According to RPBE//r²SCAN+rVV10, the reaction ZrCl3* + F* + HCl(g) → ZrCl4* + HF(g) at a top Zr atom (originally bonded to already come out onto the surface, 6.4 Å from its site, and has 6 F) on fluorinated monoclinic ZrO2(-111), with 18.0 F per nm² (in a rebuilt form of the surface, 1.33 nm² cell) (remark: not checked against measurements; a state may be metastable; the surface has many rebuilt forms, and lower ones may exist; the surface is metastable, as it has a lower form) has an energy of reaction for ligand uptake of 0.83 eV.
According to rev-vdW-DF2//r²SCAN+rVV10, the reaction Ga(acac)* + F* + Hacac(g) → Ga(acac)2* + HF(g) at a top Ga atom (originally bonded to 5 F) on five-coordinate site of GaF₃(01-12) (surface unit cell of 2.01 nm²) (remark: not checked against measurements; a state may be metastable) has an energy of reaction for ligand uptake of 0.37 eV.
According to ωB97M-V//r²SCAN+rVV10, the reaction Zr(NH2)2* + F* + NH3(g) → Zr(NH2)3* + HF(g) at a top Zr atom (originally bonded to 6 F) on ZrF₄ (β polymorph), (100) surface (surface unit cell of 1.54 nm²) (remark: not checked against measurements; a state may be metastable) has an energy of reaction for ligand uptake of 0.98 eV.
According to ωB97M-V//r²SCAN+rVV10, the reaction Zn* + F* + Hhfac(g) → Zn(hfac)* + HF(g) at a top Zn atom (originally bonded to 5 F) on (110) ZnF₂ surface (surface unit cell of 1.65 nm²) (remark: not checked against measurements) has an energy of reaction for ligand uptake of -0.58 eV.
At the r²SCAN+rVV10 level, the reaction Al(hfac)2* + F* + Hhfac(g) → Al(hfac)3* + HF(g) at a top Al atom (originally bonded to 3 O and 3 F) on fluorinated α-phase Al₂O₃(0001) with 15.3 F per square nanometre (surface unit cell of 1.37 nm²) (remark: not checked against measurements) shows an energy of reaction for ligand uptake of 0.17 eV.
At the r²SCAN+rVV10 level, the reaction Hf* + H(Me2amd)(g) → Hf(Me2amd)* + H* (on O) (Me2amd = N,N'-dimethylacetamidinate) at a top Hf atom (originally bonded to 6 O) on bare (-111) surface of monoclinic HfO₂ (surface unit cell of 1.31 nm²) (remark: not checked against measurements) shows an energy of reaction for ligand uptake of -2.32 eV.
At the HSE06-D3(BJ)//r²SCAN+rVV10 level, the reaction Mn(PMe3)* + PMe3(g) → Mn(PMe3)2* at a top Mn atom (originally bonded to 5 Cl) on MnCl2(10-14) (1.58 nm² cell) (remark: not checked against measurements; a state may be metastable) shows an energy of reaction for ligand uptake of -0.70 eV.
According to RPBE//r²SCAN+rVV10, the reaction Al* + PMe3(g) → Al(PMe3)* at a top Al atom (originally bonded to 5 F) on α-AlF₃(01-12) at its fivefold-coordinated site (surface unit cell of 1.92 nm²) (remark: not checked against measurements) has an energy of reaction for ligand uptake of -0.87 eV.
According to rev-vdW-DF2//r²SCAN+rVV10, the reaction Co(CO)3* + CO(g) → Co(CO)4* at the added Co atom (originally bonded to 3 Co) on Co(0001) with an adatom (surface unit cell of 1.31 nm²) (remark: not checked against measurements; a state may be metastable) has an energy of reaction for ligand uptake of -1.43 eV.
According to RPBE//r²SCAN+rVV10, the reaction In(acac)* + F* + Hacac(g) → In(acac)2* + HF(g) at a top In atom (originally bonded to 3 O and 3 F) on fluorinated bixbyite In2O3(111), with 3.4 F per nm² (1.78 nm² cell) (remark: not checked against measurements; a state may be metastable) has an energy of reaction for ligand uptake of 1.58 eV.
At the HSE06-D3(BJ)//r²SCAN+rVV10 level, the reaction Al* + F* + CH4(g) → Al(CH3)* + HF(g) at a top Al atom (originally bonded to 4 F and 2 O) on AlOF in amorphous form (reconstructed surface, 1.39 nm² cell) (remark: not checked against measurements; one site of one small amorphous model) shows an energy of reaction for ligand uptake of 2.01 eV.
At the r²SCAN+rVV10 level, the reaction Ca(Me2amd)* + H(Me2amd)(g) → Ca(Me2amd)2* + H* (on O) (Me2amd = N,N'-dimethylacetamidinate) at a top Ca atom (originally bonded to 5 O) on clean CaO(100) slab (surface unit cell of 1.37 nm²) (remark: not checked against measurements; a state may be metastable) shows an energy of reaction for ligand uptake of -1.24 eV.
According to rev-vdW-DF2//r²SCAN+rVV10, the reaction Co* + THF(g) → Co(THF)* at a top Co atom (originally bonded to 5 Cl) on CoCl2(10-14) (1.49 nm² cell) (remark: not checked against measurements) has an energy of reaction for ligand uptake of -0.88 eV.
According to RPBE//r²SCAN+rVV10, the reaction LaI2* + F* + SiI4(g) → LaI3* + SiFI3(g) at a top La atom (originally bonded to 9 F) on (0001) LaF₃ surface (surface unit cell of 1.33 nm²) (remark: not checked against measurements) has an energy of reaction for ligand uptake of -0.21 eV.
According to r²SCAN+rVV10, the reaction Y* + Hhfac(g) → Y(hfac)* + H* (on O) at a top Y atom (originally bonded to 5 O) on (111)-oriented bixbyite Y₂O₃ with a clean surface (surface unit cell of 1.94 nm²) (remark: not checked against measurements; a state may be metastable) has an energy of reaction for ligand uptake of -3.72 eV.
At the RPBE//r²SCAN+rVV10 level, the reaction GaCl3(CO)* + CO(g) → GaCl3(CO)2* at a top Ga atom (originally bonded to 3 O) on bare (010) face of beta-phase Ga₂O₃ (surface unit cell of 1.37 nm²) (remark: not checked against measurements; a state may be metastable; the surface is metastable, as it has a lower form) shows an energy of reaction for ligand uptake of 0.15 eV.